Calculated properties

At the HSE06 hybrid DFT level, C on Si's site with added F near the interface of SiO2 on the polar faces of 4H-SiC (3.2 Å into the 4H-SiC from interface 1, the Si face, (0001), of 4H-SiC against SiO2) (remark: one site in one model; a metastable level; includes a wider rearrangement of the stack; this method missed its lab check) shows a thermodynamic charge-state transition energy (+3/+2) measured from the valence band top of 4H-SiC of 0.71 eV.